Calculations on Pd3InSn2 [P-6m2, No. 187] with LAK yield an average DOS within approximately ±0.2 eV of the Fermi level of 0.427 states/eV per atom.